Calculated properties

Formula & Space group & Theory & Electron effective mass m$_{n}$* (density of states) [m₀] & CB effective density of states at 300 K [cm⁻³] & Energy distance from the lowest conduction band to the next [eV] & m$_{h}$* [m₀] & DOS effective mass m*$_{DOS}$ (holes) [m₀] & N$_{v}$ at 300 K [cm⁻³] \\
\hline
HgCd$_{3}$Se$_{4}$ & Pmn2$_{1}$, orthorhombic & r2SCAN+rVV10 & 0.069 & 4.6e+17 & 1.39 & 1.0 & 1.5 & 4.5e+19 \\
K3 Rb1 Te2 & P-4m2 & r2SCAN+rVV10 & 0.31 & 4.4e+18 & 0.68 & 21 & 13 & 1.2e+21 \\